compound; space group; system; functional; remark; result
Heusler TiCo2Al; -; -; PBEsol+DMFT; -; "largest lasting moment of a d shell in the paramagnet 0.360 μB; largest instantaneous moment of a d shell 1.582 μB"
rhombohedral Co3GaN; R-3m, no. 166; P incorporated on the N sublattice (P_N), 1/7 substitution; PBEsol+DMFT; -; "largest lasting moment of a d shell in the paramagnet 0.541 μB; largest instantaneous moment of a d shell 1.520 μB"
orthorhombic ferrous sulfate; Pmn2_1, no. 31; (100) surface plane, 5.9 Å slab; PBEsol+DMFT; not the ground state; "largest lasting moment of a d shell in the paramagnet 3.886 μB; largest instantaneous moment of a d shell 3.901 μB"
orthorhombic MoPt2Si3; Pmc2_1, no. 26; -; PBEsol+DMFT; -; "largest lasting moment of a d shell in the paramagnet 0.072 μB; largest instantaneous moment of a d shell 1.679 μB"
tetragonal Ti3Pd2; P4/mmm, no. 123; -; PBEsol+DMFT; -; "largest lasting moment of a d shell in the paramagnet 0.340 μB; largest instantaneous moment of a d shell 1.691 μB; mass enhancement of the quasiparticles 1.275"
orthorhombic nickel trialuminide; Pnma, no. 62; -; PBEsol+DMFT; -; "largest lasting moment of a d shell in the paramagnet 0.024 μB; largest instantaneous moment of a d shell 0.943 μB"
rhombohedral MgRh2BiO6; R3, no. 146; neutral vacancy on the Rh sublattice (V_Rh) (site 1 of 2), 40-atom supercell; PBEsol+DMFT; -; "largest lasting moment of a d shell in the paramagnet 0.053 μB; largest instantaneous moment of a d shell 1.208 μB"
trigonal NbPtS4; P-3m1, no. 164; Sb incorporated on the S sublattice (Sb_S) (next to 3 Nb), 1/16 substitution; PBEsol+DMFT; -; "largest lasting moment of a d shell in the paramagnet 0.222 μB; largest instantaneous moment of a d shell 1.700 μB"